DFT results

At the PBEsol level, P at the Ru(0001)/TiN(001) coincidence interface (area per solute 1.01 nm², supercell with 16:11 surface cells, rotation angle 4.3°, in-plane strains in TiN of 3.1% and -0.2%) (remark: the same calculation in r2SCAN missed its lab check; an idealized interface, with no sites tried inside the TiN) shows a change in Griffith work of interfacial separation per solute atom (Rice-Wang, negative if embrittling), solute on the TiN fracture surface of 1.81 eV. At the HSE06 ΔSCF level, an O atom (bonded to 1 H at 0.96 Å, 1 Zn at 1.96 Å and 2 In at 2.20 to 2.36 Å; bonded to the added H; 3.1 Å into the amorphous InGaZnO4 from the interface) at an O vacancy with added H (charge +3; 2.1 Å into the amorphous InGaZnO4 from the interface) in a stack of amorphous Al2O3 on amorphous InGaZnO4 (remark: atoms' shifts narrowly missed their lab check; one small model of the interface; includes a wider rearrangement of the stack; an unsure alignment; atoms move off their sites; the passivant doesn't stay bonded at the defect) shows a ΔEB(O 1s) relative to the same atom in the defect-free system of 2.49 eV. At the RPBE//rev-vdW-DF2 level, AlH(CH3)2 adsorbed on Al-terminated RuAl(100) precovered with 1.9 PF3 per nm² (1.07 nm² cell) (remark: the same calculation in rev-vdW-DF2 missed its lab check on clean surfaces; it may split as it lands) shows an E_ads (negative if bound) of -1.31 eV and a ΔΔE_ads vs. clean surface (positive = weaker binding) of -0.03 eV. According to HSE06, C on O's site next to Ti on Zr's site in monoclinic ZrO2 (P21/c) (charge -1, spin 1/2, on the O site with 4 Zr at a mean 2.21 Å, about C1 symmetry, nucleus: Zr with 6 O at 2.04 to 2.32 Å and 1 C at 2.26 Å, 2.26 Å from the atom with the most spin) (remark: not checked against measurements; this charge is never the stable one) has a quadrupole interaction constant eQV_zz/h for zirconium-91 of -26.1 MHz and an asymmetry parameter of the electric-field-gradient (EFG) tensor of 0.43. At the DD-RSH-CAM level, As on F's site in CaF2 (Fm-3m) (remark: a charge may not be stable) shows a spectral width of the emission at T = 300 K (h⁺ capture, initial q = +2) of 0.81 eV. At the ωB97M-V//ωB97X-D3(BJ) level, the gas-phase dissociative ionization e⁻ + Zr(NMe2)3(OSiH3) → Zr(NMe2)3⁺ + SiH3O + 2 e⁻ (remark: not checked against measurements) shows a thermochemical threshold Eth(0 K) of 11.04 eV. At the LAK on r²SCAN geometries level, a Ga atom (bonded to 4 O; 3.06 Å from the defect) at interstitial H (charge -1; as H on metal; nearest metals Zn at 1.6 Å, In at 1.9 Å, In at 2.8 Å, Ga at 3.1 Å and In at 3.4 Å) in amorphous oxide with a metal composition of In:Ga:Zn = 3:2:1 (remark: such values missed their lab check; a learned potential made the glass; usually not the lowest form at this charge; includes a lasting rearrangement of the glass) shows a gallium-71 quadrupolar coupling C_Q of -13.0 MHz. At the r2SCAN level, an extra Ir in BPSG doped at 3 B and 2 P per 14 Si (for q = 0, averaged over cells with only the lowest-energy site of each counted) (remark: the glass is a bond-switching model) shows a q_Bader(Ir) of 0.20 e and a net spin moment of 1 μB.